Computed values

Q: What does PBEsol give for tetragonal CuNa2RbO2 (space group I4/mmm)?
A: The bulk modulus K is 41 GPa.

Q: What does r2SCAN give for trigonal Zn2Cu2Ca3P4 (space group P-3m1) (under uniaxial strain of -4.5% in the [0001] direction)?
A: The E_strain is 13.16 meV atom⁻¹ and the σ_uniaxial (tensile > 0) is -5.034 GPa.

Q: What does rev-vdW-DF2 give for rhombohedral ZnSnS2 (space group R3m)?
A: The wavenumber of the lowest-lying optical phonon at the Brillouin zone centre (negative if imaginary) is 40.69 cm-1.

Q: What does r2SCAN give for tetragonal NiTaHf2 (space group P4/mmm) (remark: doubtful)?
A: The ρλ perpendicular to the c-axis is 11.93 10⁻¹⁶ Ω m².

Task: estimate the BEEF-vdW result for hexagonal Al3Cu2Sr (space group P6/mmm).
Answer: density of states N(E) averaged over approximately E_F ± 0.2 eV 0.313 states/eV per atom

Q: What does r2SCAN give for cubic Zn3BeS4 (space group P-43m)?
A: The heat of formation is -1.04 eV/atom.

Q: What does HSE06 give for monoclinic InCsTe2 (space group C2)?
A: The theoretical lowest direct bandgap is 2.475 eV.

Q: What does r2SCAN give for orthorhombic SrSbNO2 (space group Ima2)?
A: The cell volume per atom is 13.1 Å^3/atom.

Task: estimate the HSE06 result for cubic V3Te (space group Pm-3m) (remark: doubtful: it includes the strain energy of another functional's geometry).
Answer: heat of formation -0.15 eV/atom

Q: What does PBEsol give for hexagonal CoHfP (space group P-62m)?
A: The density of states N(E) averaged over approximately E_F ± 0.2 eV is 0.585 states/eV per atom, the polycrystalline shear modulus in the Voigt-Reuss-Hill approximation is 105.0 GPa, the Hill Young's modulus E_H is 271.5 GPa, the elastic stiffness c11 is 335.8 GPa, the elastic stiffness c12 is 153.1 GPa and the elastic stiffness c13 is 156.7 GPa.

Q: What does optB88-vdW give for cubic CuBC4N4 (space group P-43m) (under uniaxial strain of -3% in the [001] direction)?
A: The cell volume per atom is 15.9 Å^3/atom.

Q: What does WC give for tetragonal RuBaAs (space group P4/nmm) (+2% isotropic strain within the (001) plane) (remark: doubtful: it relaxed to a cell whose proportions differ from the given one's by over 8%)?
A: The density of states N(E) averaged over approximately E_F ± 0.2 eV is 0.751 states/eV per atom, the E_strain is 6.345 meV atom⁻¹ and the average in-plane normal stress (+ tensile, − compressive) is 1.709 GPa.

Task: estimate the LDA result for rhombohedral ZnMg4S4Se (space group R3m).
Answer: hole effective mass (harmonic mean over directions) 0.446 m₀

Q: What does r2SCAN give for cubic GaPdTiLi (space group F-43m)?
A: The a is 6.096 Å, the crystallographic density D_x is 6.772 g/cc and the mean distance to the closest neighbouring atom is 2.640 Å.

Q: What does MACE-MPA-0 (machine-learned potential) give for Ru4NiAu (space group P4/mmm)?
A: The cell volume per atom is 14.2 Å^3/atom.

Task: estimate the r2SCAN+rVV10 result for orthorhombic ordered Mg0.4Zn0.6O (space group Imm2).
Answer: heat of formation -2.14 eV/atom

Task: estimate the SOGGA11 result for tetragonal AuYP2 (space group I-4m2).
Answer: ρλ perpendicular to the c-axis 32.16 10⁻¹⁶ Ω m² and ρλ figure of merit for c-axis transport 38.27 10⁻¹⁶ Ω m²

Task: estimate the AM05 result for Sc3SeTe2 (space group Immm).
Answer: cell volume per atom 23.0 Å^3/atom

Task: estimate the PET-OMAD-S (machine-learned potential) result for cubic MoWNbTa (space group F-43m).
Answer: heat of formation -0.09 eV/atom

Q: What does r2SCAN give for monoclinic GaAl3In2As4P2 (space group Cm) (at a pressure of 3 GPa)?
A: The wavenumber of the lowest-lying optical phonon at the Brillouin zone centre (negative if imaginary) is 36.76 cm-1.

Q: What does SCAN give for hexagonal GaNi2Si (space group P6_3/mmc) (fixed Ni2GaAl cell)?
A: The density of states N(E) averaged over approximately E_F ± 0.2 eV is 0.292 states/eV per atom.

Task: estimate the HSE06 result for tetragonal Sr4SbBiO (space group I4mm).
Answer: theoretical bandgap 1.58 eV

Q: What does HSE06 give for tetragonal Ni3Rh (space group I4/mmm) (remark: doubtful: the cell isn't fully relaxed)?
A: The theoretical bandgap is 0.00 eV.

Task: estimate the LDA result for orthorhombic ZnAsP (space group I2_12_12_1) (remark: without LO-TO splitting).
Answer: highest Γ-point phonon frequency 387 cm-1